According to rev-vdW-DF2, atomic N adsorbed on Ru(0001) precovered with 1.3 hfac per nm² (1.59 nm² cell, hfac: hexafluoroacetylacetonate) has a Bader charge on the adsorbate (net) of -0.86 e, a work function change upon adsorption, ΔΦ of 0.02 eV and a harmonic ν_max of the adsorbate of 549 cm⁻¹. According to DD-RSH-CAM, Mg on Ge's site in Ge4Se3S (space group P-1) (an ordered alloy, on the 2i site with 1 S + 2 Se neighbours at a mean 2.53 Å) has an only stable charge state of 0.00 e. According to DD-r2SCAN, Si on Ga's site next to a vacancy of Ga in wurtzite GaN (space group P63mc) (net spin 2 μB at charge 0 and 1 μB at charge -1) (remark: the spin is unsure; such values missed their lab check) has a vertical emission energy for radiative electron capture at charge state 0 of 1.27 eV, a vertical photoionization energy for electron emission from charge state -1 of 2.50 eV, a vertical emission energy for recombination of a valence band hole with the defect in charge state -1 of 1.19 eV and an E_abs for hole photoemission to the valence band from q = 0 (vertical) of 2.42 eV. At the r2SCAN ΔSCF on r2SCAN+rVV10 geometries level, a C atom (in C4H10AlO; bonded to 3 H and C; one of 2 alike) of the adsorbed product of the step O-H* + AlMe2(OiPr) → O-AlMe(OiPr)* + CH4 on hydroxylated w-ZnO(0001) with a bridging OH coverage of 5.6 nm⁻² (0.92 nm⁻² coverage) (remark: not checked against measurements; the slab has an unscreened polarization field; the product may have lower forms) shows a C 1s binding energy shift relative to C bonded to 3 H and C in gas-phase AlMe2(OiPr) of -1.97 eV, an initial-state part of the C 1s shift (relative to C bonded to 3 H and C in gaseous AlMe2(OiPr)) of -0.69 eV and a ΔBE_fs(C 1s) relative to C bonded to 3 H and C in gas-phase AlMe2(OiPr) of -1.28 eV. According to rev-vdW-DF2//r2SCAN+rVV10, the reaction H2O(g) → O(surface) + H2(g) on O-adsorbed InP(110) (θ = 0.7 O/nm², initially adsorbate-free surface) (simulation cell with a 1.47 nm² cross-section parallel to the surface) (remark: r2SCAN+rVV10 missed its lab check on metals; this coverage is unstable against its neighbours, or a lower structure was missed) has an average reaction energy from zero to this coverage of 0.63 eV. According to r2SCAN+rVV10, one N atom on free-standing monolayer 1H-MoS2 with two S vacancies, one in each face and as close as they can be (remark: r2SCAN+rVV10 missed the one such barrier measured; bonds of the sheet break open; only between two bound sites, not for getting free; leaving the opening costs more) has a permeation barrier across the sheet relative to the landing site of 0.30 eV. At the TASK on r2SCAN geometries level, GaAs (F-43m) with Hg on 3.12% of the Ga sites (6.9×10²⁰ cm⁻³) (periodic array of neutral dopants, at the undoped r2SCAN lattice, no spin-orbit coupling) (remark: not checked against measurements) shows a ΔE on doping of the lowest split VBM level of -0.672 eV, a spectral weight of the lowest sublevel of the split valence band edge of 10 %, a valence band edge shift due to doping (second split component from the bottom) of 0.168 eV and a spectral weight w of the second-lowest-lying state split from the VB edge of 88 %. According to ωB97X-D3(BJ), the gas-phase ligand exchange Cu(P(CH3)3)Cp + Al(CH3)3 → Cu(P(CH3)3)(CH3) + Al(CH3)2Cp has an entropy of reaction at 298 K and 1 bar of 0.9 J/(mol K) and a zero-point energy correction to the reaction enthalpy of 2.5 kJ mol⁻¹. According to ωB97M(2) with measured sublimation enthalpies, the reaction W(C6H6)2(g) + 18 CH3CH2OH(g) → W(s) + 18 CH3CHO(g) + 12 CH4(g) (remark: the same calculation in ωB97M-V missed its lab check) has a ΔH(298 K) of reaction of 0.10 eV. At the r2SCAN+rVV10 level, the ligand transfer F* + SiCl2(CH3)2 → Cl* + SiFCl(CH3)2, which hands Cl to a top Al atom (originally bonded to 5 F) on α-AlF3 (11-20) (simulation cell with a 1.39 nm² cross-section parallel to the surface) shows a ΔE_ZPE for the barrier measured from the adsorbed state of 0.00 eV, a ZPE(TS) − ZPE(separated reactants) of 0.04 eV, a change in zero-point energy on adsorption, before reaction of 0.03 eV and a zero-point vibrational energy correction to the overall reaction energy, separated reactants to separated products of 0.00 eV. According to r2SCAN+rVV10, an F atom (bonded to Cl; F-Cl 1.70 Å) of intact adsorbed ClF3 on a-HfO2 with F coverage of 6.7 nm⁻² (0.84 nm⁻² coverage) (remark: one small patch, and a learned potential made the glass; the surface is metastable, as it has a lower form; partly dissociated, with a bond stretched by over 18%; at best metastable, as a reacted form is lower) has a vertical position with respect to the top non-H surface atom prior to adsorption of 0.8 Å. According to r2SCAN+rVV10//rev-vdW-DF2, CH3CH2OH(ads) → CH2CH2OH(ads) + H(ads) on Mo(110) at a CH2CHCH2 precoverage of 2.7 nm⁻² (1.12 nm² of surface per periodic cell) (remark: the same calculation in rev-vdW-DF2 missed its lab check on clean surfaces' barriers) has an E_a from the adsorbed reactant of 0.69 eV, a reverse barrier height, E_b,rev, from products at infinite separation on the surface of 1.20 eV and a transition-state destabilisation relative to the clean surface, both energies referenced to the gas (positive = less stable) of 0.34 eV. At the DFT (r2SCAN) level, a Ga atom (bonded to 5 O; 3.93 Å from the defect) (the lower in shift of 2 such) at an O vacancy holding one H (charge +1; as H on metal; the missing O was bonded to 2 Ga and 1 Zn; nearest metals Ga at 1.7 Å, Ga at 1.7 Å, Zn at 2.6 Å, Ga at 3.5 Å and Zn at 3.5 Å) in amorphous phase of In-Ga-Zn-O with 2:3:1 cation stoichiometry (remark: not checked against measurements; a learned potential made the glass; includes a lasting rearrangement of the glass; without the cell's charged background, about 0.2 eV higher per unit of positive charge; with the core hole its sign may differ) shows an initial-state chemical shift of the Ga 1s binding energy from its mean in the defect-free film of -0.50 eV and a Ga 1s binding energy shift in the initial-state approximation, relative to the same atom without the defect of -0.03 eV. At the hybrid DFT (HSE06) level, a tantalum dopant on a zirconium site (TaZr) in m-ZrO2 (charge 0, spin 1/2, about C1 symmetry, nucleus: Zr with 7 O at 2.05 to 2.28 Å, 3.44 Å from the atom with the most spin) (remark: hardly checked against measurements for such a metal; the isotropic part is numerically unsure by about 3 MHz; the isotropic part lacks core polarization) shows a smallest-magnitude principal value of the ⁹¹Zr hyperfine tensor of -11.7 MHz, a ⁹¹Zr principal hyperfine coupling constant of intermediate magnitude of -13.3 MHz and a ⁹¹Zr principal hyperfine coupling constant of largest magnitude of -14.0 MHz. At the LAK on r2SCAN geometries level, an In atom (bonded to 5 O at 2.07 to 2.31 Å) in amorphous In-Zn oxide (In:Zn = 1:2) (defect-free, quenched sample 6) (remark: such values missed their lab check, which had only other elements; a learned potential made the glass; the sign means little, as η is near 1) shows a ¹¹⁵In quadrupolar coupling constant C_Q of -188 MHz. At the optB88-vdW//rev-vdW-DF2 level, the reaction Rh(CH2CHCH2)(CO)2* → Rh(CH2CHCH2)(CO)* + CO* on Si-terminated MnP-type RhSi(011) (axes b < a < c) precovered with 7.6 Cl per nm² (1.58 nm² of surface per periodic cell) (remark: the same calculation in rev-vdW-DF2 missed its lab check on clean surfaces' barriers; the layer rearranges into a higher form than its reference, and a lower one may exist) shows an E_a from the adsorbed reactant of 0.13 eV and an apparent activation barrier, referenced to the gas-phase reactant of -0.94 eV.